Simulation summary

## NaOsGe4 (I4/mcm), no spin
DFT-r2SCAN results
bulk modulus: 54 GPa

## KReO3 (Pm-3m)
DFT-PBE results
bulk modulus: 205 GPa

## TiIrP (Pnma, no. 62), no spin
DFT-r2SCAN results
bulk modulus: 245 GPa

## CuCo₂O₄ (I4₁/amd, no. 141)
DFT-r2SCAN results
bulk modulus: 218 GPa

## K₂Ti₂O₅ (C2/m, no. 12)
DFT-r2SCAN results
bulk modulus: 69 GPa

## AuCu3-type LaTl₃
DFT-r2SCAN results
bulk modulus: 50 GPa

## Ru₂OsRh₂Ir₃ (Cmmm, no. 65)
DFT-PBE results
bulk modulus: 324 GPa

## Ti₃BiN (Cmcm, no. 63)
DFT-r2SCAN results
bulk modulus: 119 GPa

## RbBePO4 (P63)
r²SCAN+rVV10 results
bulk modulus: 86 GPa

## Cr₂MnN (C222₁, no. 20)
DFT-r2SCAN results
bulk modulus: 83 GPa

## NaAlH₄ (C2, no. 5)
DFT-PBE results
bulk modulus: 10 GPa

## Mg₂Ni₃Be (P6₃/mmc, no. 194)
DFT-r2SCAN results
bulk modulus: 126 GPa